{"compound": "monoclinic HfO2", "system": "interstitial Be, lowest-energy structure on the migration pathway", "method": "HSE06", "remark": "a rival form or path lies close; not checked against measurements", "relaxation volume ΔV_rel of the +2 charge state, Fermi energy at the valence band edge [Å3]": 2.1, "relaxation volume (charge state +2, electron reservoir at the CBM) [Å3]": 2.3}
{"compound": "c-Si", "system": "interstitial Hf, most stable configuration of each charge state", "method": "DD-r2SCAN", "remark": "the spin is unsure", "Ω_rel at q = 0 [Å3]": 11.3, "slope of the defect formation energy versus biaxial strain in the (001) plane (tensile positive) for charge state 0 [meV/%]": -89, "lowest slope of formation energy vs. tensile strain among defect orientations, uniaxial stress along [110], charge 0 [meV/%]": -43, "maximum ∂E_form/∂ε over orientations, uniaxial tension along [110] with lateral relaxation, charge state 0 [meV/%]": -40}